First-principles data

With LAK on r2SCAN geometries, we obtain for an O atom (bonded to 2 In and 2 Zn at 1.94 to 2.23 Å) in amorphous In-Zn-O with In:Zn = 2:1 (undefected host, quenched structure no. 4) (remark: such values missed their lab check; a learned potential made the glass; the sign means little, as η is near 1) a C_Q (e²qQ/h) of ¹⁷O of -2.85 MHz.
Calculations on Ni/V(110) (single adatom) with RPBE (remark: the same calculation in r2SCAN+rVV10 missed its lab check on barriers; the slab's magnetism may be an artefact) yield an adatom migration barrier for hopping in the most favourable direction of 0.316 eV.
With DFT (r2SCAN), we obtain for a Ga atom (bonded to 4 O; 3.15 Å from the defect) at an O vacancy (charge +2; the missing O was bonded to 2 In and 2 Zn; nearest metals Zn at 1.8 Å, Zn at 2.0 Å, In at 2.4 Å, In at 2.4 Å and Ga at 3.1 Å) in amorphous multicomponent oxide with In, Ga and Zn cations in a mole ratio of 5:1:3 (remark: such values missed their lab check; a learned potential made the glass; includes a lasting rearrangement of the glass) a ⁷¹Ga quadrupolar coupling constant C_Q of 21.4 MHz and an EFG asymmetry parameter η of 0.16.
Calculations on Tc at the Mg position in rock-salt magnesium oxide (charge +3, spin 1, about D4h symmetry, nucleus: O with 1 Tc at 1.93 Å and 5 Mg at 2.18 to 2.36 Å, 1.93 Å from the atom with the most spin, mean of 4 alike) with DD-PBE0 on HSE06 geometries yield a ¹⁷O hyperfine coupling (A_xx + A_yy + A_zz)/3 of -1.77 MHz, a ¹⁷O anisotropic HFCC A_aniso (A∥ = A_iso + 2A_aniso) of -6.50 MHz, a ¹⁷O quadrupolar coupling constant C_Q of 2.59 MHz and a ∫(ρ↑ − ρ↓) dV over the atom's Voronoi cell of 0.050 electrons.
With hybrid DFT (HSE06), we obtain for La on Hf's site next to Zr on Hf's site in monoclinic HfO2 [P21/c] (charge +1, spin 1, about C1 symmetry, nucleus: O with 1 O at 2.10 Å and 4 Hf at 2.20 to 2.45 Å, 4.9 Å from the atom with the most spin) an oxygen-17 hyperfine interaction tensor eigenvalue closest to zero of -1.01 MHz, an oxygen-17 hyperfine interaction tensor eigenvalue with the middle absolute value of -1.47 MHz, a ¹⁷O A-tensor eigenvalue of largest magnitude of -110 MHz and a core contribution to the ¹⁷O Fermi contact term of 31.0 MHz.
Calculations on a shorted capacitor of polar (Pca21) Hf0.5Zr0.5O2 (001) between Ti-ended TiN(111) electrodes (8 cation planes thick, ordered alloy, rock-salt TiN strained to fit the film, abrupt single-domain model, polarization counted from cubic fluorite, with Y in place of all the outermost cations and 1/2 O removed for each outermost cation at its top interface, polarized toward the top interface) with r2SCAN+rVV10 (remark: the same calculation in HSE06 missed its lab check) yield an electron injection barrier at the electrode from which the polarization points away of 0.83 eV, an electron barrier height for polarization directed toward the interface of 0.51 eV, a φ_Bp at the interface where P points from the electrode into the film of 3.76 eV and a hole injection barrier at the electrode to which the polarization points of 4.08 eV.
With DD-r2SCAN, we obtain for Te at the O position in wurtzite zinc oxide (minimum-energy configuration at every charge state) (remark: not checked against measurements) a transition level ε(1+/0) measured from the VBM of 1.29 eV, a pressure coefficient of the energy separation from the VBM up to the (+1/0) level of -6 meV/GPa and a linear pressure coefficient of E_CBM − ε(+1/0) of 22 meV/GPa.
Calculations on a C atom (bonded to H, N and C; one of 2 alike) of intact adsorbed pyridine on α-Al2O3(1-102) after hydroxylation, with 4.1 OH/nm² in terminal and 4.1 OH/nm² in bridging positions (coverage 0.82 × 10¹⁴ cm⁻²) with r2SCAN on r2SCAN+rVV10 geometries yield a Q_Bader of C (ground state) of 0.53 e, a QTAIM charge of C in the presence of the core hole, including the hole's charge of -0.68 e, a gain in QTAIM electron population of the adsorbate due to the core hole (exaggerates the charge transfer) of 0.13 and a spread of the C 1s initial-state shifts across like atoms (highest minus lowest) of 0.12 eV.
With DFT (r2SCAN), we obtain for the F_O defect in a-Ga-Zn-O (Ga/Zn = 2/1) (O site originally coordinated by two Ga at 1.83 and 1.84 Å and one Zn at 2.02 Å) (remark: a learned potential made the glass; not checked against measurements; one site in one model) an incorporation energy of ½F2 into the O vacancy (initial charge 0, final charge +1, Fermi energy at the CBM, negative if exothermic) of -4.31 eV and an incorporation energy of ½F2 into the O vacancy (initial charge +2, final charge +1, Fermi energy at the CBM, negative if exothermic) of -5.19 eV.
With transition-state theory on r2SCAN+rVV10, we obtain for the reaction GeCl2(g) + Cl* → GeCl3* (insertion in a surface bond) at a surface Ge atom on Ge(001)-(2×1):Cl (A = 2.56 nm² per surface cell) (remark: not checked against measurements) a log10(rate/s⁻¹) per free site from the gas at 1 Torr, 300 °C of -0.9, a log10(rate/s⁻¹) per free site from the gas at 1 Torr, 400 °C of -0.6, a log10(rate/s⁻¹) per free site from the gas at 1 Torr, 500 °C of -0.3, a log₁₀ of the first-order rate constant for reaction from the adsorbed state, in s⁻¹, at 300 °C of 7.8, a log₁₀ of the first-order rate constant for reaction from the adsorbed state, in s⁻¹, at 400 °C of 8.4 and a log₁₀ of the first-order rate constant for reaction from the adsorbed state, in s⁻¹, at 500 °C of 8.8.
With RPBE//rev-vdW-DF2, we obtain for the transfer of one hydrogen atom from HCOOH* to the surface, leaving HCOO*, on Ir(211) initially covered with 1.6 EtCp groups/nm² (in-plane cell area 1.82 nm²) (remark: any barrier to entering the layer is left out) a saddle-point energy with respect to the gaseous reactant of -0.25 eV.
With binary-encounter-Bethe (BEB) theory on G0W0 levels//ωB97X-D3(BJ), we obtain for gaseous FeF (name: iron monofluoride) (remark: not checked against measurements; a ground state's spin is unsure) a peak electron-impact total ionization cross section (TICS) of 5.13 Å² and an electron energy E_max at peak ionization cross section of 98 eV.